Simulation summary

With r²SCAN, we obtain for the (11-20) surface of CaCoNi2Ga4 (R-3m) (8.0 Å film) an average DOS within approximately ±0.2 eV of the Fermi level of 0.556 states/eV per atom.
Calculations on a neutral S vacancy (next to 6 Y) in Y4ScS5 (I4/mmm) (50-atom cell) with r²SCAN yield a mean outward NN displacement Δr around the defect of -0.013 Å and a maximum host-atom displacement of 0.044 Å.
Calculations on a Sn-on-Al substitution in rhombohedral Ti<sub>2</sub>AgAl<sub>3</sub> (R-3m, No. 166) (1 in every 12 substituted) with r²SCAN+D3(BJ) yield an average DOS within approximately ±0.4 eV of the Fermi level of 0.544 states/eV per atom, a near-E<sub>F</sub> spin polarization of -34.36 %, a total magnetization of the cell of 6.408 Bohr magnetons and a maximum atom-resolved spin moment of 0.784 Bohr magnetons.
With PBEsol+DMFT, we obtain for a (001)-cut slab of Ni<sub>2</sub>PtF<sub>8</sub> (≈8-Å-thick layer with the outermost F substituted by Cl, indices in the ordered crystal's lattice basis) a largest lasting magnetic moment of any d shell in the paramagnetic regime of 1.924 Bohr magnetons and a highest instantaneous on-site magnetic moment of the d electrons of 1.947 Bohr magnetons.
With GGA-PBEsol, we obtain for monoclinic BiSb<sub>3</sub>Te<sub>3</sub>S<sub>3</sub> (Pm, No. 6) a harmonic mean of the directional hole effective masses of 0.410 m_0.
With r²SCAN, we obtain for tetragonal HfVAu<sub>4</sub> (P4/mmm, No. 123) an elastic modulus C<sub>13</sub> of 112.7 GPa, an elastic modulus C<sub>33</sub> of 266.2 GPa, an elastic modulus C<sub>44</sub> of 72.71 GPa, a maximum atom-resolved spin moment of 2.283 Bohr magnetons and a Hill-averaged Poisson ratio of 0.347.
Calculations on As substituting for Se (site 2 of 4) in Ta3RuSe8 (Cm) (1 in 16) with r²SCAN+rVV10 yield an average DOS within approximately ±0.4 eV of the Fermi level of 0.410 states/eV per atom.
Calculations on a Pt-on-In substitution in rhombohedral IGZO (R3m, No. 160) (1 in every 4 substituted) with r²SCAN yield a lattice parameter a of 3.302 Å, a unit-cell parameter c of 25.74 Å, an average nearest-neighbor distance at the 6-coordinate dopant site of 2.133 Å and a volume change per atom of -0.608 %.
With r²SCAN, we obtain for C substituting for N (next to 2 Ga and 2 In) in InGa4N5 (Imm2) (1 in 15) a total magnetization of the cell of 1 Bohr magnetons and a maximum atom-resolved spin moment of 0.420 Bohr magnetons.
Calculations on monoclinic Ca<sub>6</sub>S<sub>5</sub> (C2/m, No. 12) with HSE yield a formation energy per atom of -2.08 eV per atom.
With GGA-PBEsol, we obtain for the (110) face of tetragonal Ru<sub>2</sub>Ni<sub>2</sub>Cu (I4/mmm, No. 139) (3.7 Å thin film) an average DOS within approximately ±0.2 eV of the Fermi level of 1.503 states/eV per atom.
With HSE, we obtain for the (001) face of LiVSi<sub>2</sub>O<sub>6</sub> pyroxene (9.9 Å thin film) a calculated E<sub>g</sub> of 2.53 eV.
With r²SCAN+rVV10, we obtain for rhombohedral Ag<sub>3</sub>CuF<sub>8</sub> (R-3m, No. 166) a maximum atom-resolved spin moment of 1.084 Bohr magnetons.
With HSE, we obtain for the (100) face of orthorhombic FrNa<sub>2</sub>P (Pmmn, No. 59) (5.0 Å thin film) a calculated E<sub>g</sub> of 0.61 eV.
With PET-OMat-S (machine-learned potential), we obtain for hexagonal Nb<sub>2</sub>RhAl<sub>3</sub> (P6<sub>3</sub>/mmc, No. 194) a compression modulus of 152 GPa.
Calculations on a neutral Ga vacancy (site 3 of 4) in InGa4As4Sb (Cm) (30-atom cell, from the pure elements) with mBEEF (remark: doubtful: it includes the strain energy of another functional's geometry) yield a defect formation enthalpy ΔH<sub>f</sub> of 3.60 eV.
Calculations on hexagonal AgAuAl<sub>2</sub>O<sub>4</sub> (P-6m2, No. 187) with B1WC yield a calculated largest E<sub>g</sub> near the Fermi energy of 1.566 eV and a calculated HOMO-LUMO gap of 1.566 eV.
Calculations on the (11-20) surface of SmCuO2 (R-3m) (3.6 Å film) with r²SCAN yield an E<sub>vac</sub> − E<sub>CBM</sub> of 3.79 eV.
With GGA-PBEsol, we obtain for a (110) film of La2Ti2O7 (about 12 Å thick (on the ordered crystal's own axes)) a lattice parameter a of 5.142 Å, a cell length b of 6.047 Å, a mean distance to the closest neighbouring atom of 1.906 Å and a vertical distance between the top and bottom atoms of 10.27 Å.
With r²SCAN, we obtain for the (111) face of cubic Rb<sub>2</sub>RuI<sub>6</sub> (Fm-3m, No. 225) (12.7 Å thin film) a work function of 5.46 eV.
With HSE, we obtain for the (100) face of tetragonal MnAg<sub>3</sub>Se<sub>4</sub> (I-42m, No. 121) (8.8 Å thin film) a magnetic moment of 0.25 μB per atom.
Calculations on the (100) face of monoclinic CoAg<sub>3</sub>Cu<sub>2</sub> (C2/m, No. 12) (8.2 Å thin film) with HSE12 (remark: doubtful) yield a work function of 4.29 eV.
Calculations on tetragonal ordered Sn<sub>0.5</sub>Ge<sub>3.5</sub>C (I-4m2, No. 119) with r²SCAN yield a Hill shear modulus of 51.28 GPa, a Hill Young's modulus E<sub>H</sub> of 128.2 GPa, an elastic modulus C<sub>11</sub> of 145.7 GPa, an elastic modulus C<sub>12</sub> of 56.49 GPa, an elastic modulus C<sub>13</sub> of 53.16 GPa and an elastic modulus C<sub>33</sub> of 154.1 GPa.
Calculations on monoclinic PdNb<sub>2</sub>TeSe<sub>5</sub> (Cm, No. 8) with HSE yield an average DOS within approximately ±0.4 eV of the Fermi level of 0.125 states/eV per atom.